Computed values

HSE06 run on polar orthorhombic HfO2 (space group Pca21), complex formed by interstitial H and an O self-interstitial (H_i–O_i), charge 0, spin 1/2, about C1 symmetry, nucleus: O with 1 H at 0.99 Å and 3 Hf at 2.14 to 2.40 Å, part of the defect, 2.29 Å from the atom with the most spin (remark: this charge is never the stable one; the electron may be partly the host's own) finished: principal component of A(¹⁷O) with the smallest absolute value = -7.14 MHz, ¹⁷O A-tensor eigenvalue of intermediate magnitude = -7.47 MHz, principal component of A(¹⁷O) with the largest absolute value = -16.1 MHz, core contribution to the ¹⁷O Fermi contact term = 2.05 MHz
HSE06 run on alpha-quartz SiO2, Ir-for-Si substitution (Ir_Si), charge +2, spin 1/2, about C2 symmetry, nucleus: O with 2 Si at 1.59 to 1.64 Å, 3.47 Å from the atom with the most spin, mean of 2 alike finished: principal component of A(¹⁷O) with the smallest absolute value = 0.02 MHz, ¹⁷O A-tensor eigenvalue of intermediate magnitude = 0.16 MHz, principal component of A(¹⁷O) with the largest absolute value = -2.48 MHz, core contribution to the ¹⁷O Fermi contact term = 0.57 MHz
HSE06 run on orthorhombic Si2N2O (space group Cmc21), Zn-for-Si substitution (Zn_Si), charge +1, spin 3/2, about C1 symmetry, nucleus: O with 1 Si at 1.58 Å and 1 Zn at 1.81 Å, 2.97 Å from the atom with the most spin (remark: not fully relaxed) finished: principal component of A(¹⁷O) with the smallest absolute value = -0.95 MHz, ¹⁷O A-tensor eigenvalue of intermediate magnitude = -1.85 MHz, principal component of A(¹⁷O) with the largest absolute value = -10.3 MHz, core contribution to the ¹⁷O Fermi contact term = 2.67 MHz
HSE06 run on HfZrO4 (space group Pc), vacancy of O next to a vacancy of Zr, polar orthorhombic phase, Hf and Zr in alternate (001) planes, charge -1, spin 1/2, on the O site with 1 Hf and 2 Zr at a mean 2.11 Å, about C1 symmetry, nucleus: O with 2 Hf at 2.04 to 2.14 Å and 1 Zr at 2.07 Å, 2.73 Å from the atom with the most spin (remark: this charge is never the stable one) finished: principal component of A(¹⁷O) with the smallest absolute value = -0.73 MHz, ¹⁷O A-tensor eigenvalue of intermediate magnitude = -1.13 MHz, principal component of A(¹⁷O) with the largest absolute value = -9.24 MHz, core contribution to the ¹⁷O Fermi contact term = 2.11 MHz
HSE06 run on alpha-Al2O3 (space group R-3c), Zn on Al's site, charge +1, spin 1, about C3 symmetry, nucleus: O with 4 Al at 1.87 to 1.99 Å, 2.63 Å from the atom with the most spin, mean of 3 alike finished: principal component of A(¹⁷O) with the smallest absolute value = 1.53 MHz, ¹⁷O A-tensor eigenvalue of intermediate magnitude = 1.59 MHz, principal component of A(¹⁷O) with the largest absolute value = -12.8 MHz, core contribution to the ¹⁷O Fermi contact term = 3.95 MHz
HSE06 run on monoclinic ZrO2 (space group P21/c), Cu on Zr's site, charge +2, spin 3/2, about C1 symmetry, nucleus: O with 3 Zr at 2.08 to 2.16 Å, 6.09 Å from the atom with the most spin (remark: a lower, rearranged state exists; the ground state is unsure) finished: principal component of A(¹⁷O) with the smallest absolute value = -0.11 MHz, ¹⁷O A-tensor eigenvalue of intermediate magnitude = -0.24 MHz, principal component of A(¹⁷O) with the largest absolute value = -8.61 MHz, core contribution to the ¹⁷O Fermi contact term = 2.37 MHz
HSE06 run on rutile TiO2, Ti-site vacancy (V_Ti), charge 0, spin 1, about C1 symmetry, nucleus: O with 1 O at 1.21 Å, part of the defect and with the most spin (remark: the state is in doubt) finished: principal component of A(¹⁷O) with the smallest absolute value = 56.2 MHz, ¹⁷O A-tensor eigenvalue of intermediate magnitude = -92.1 MHz, principal component of A(¹⁷O) with the largest absolute value = -95.4 MHz, core contribution to the ¹⁷O Fermi contact term = 81.3 MHz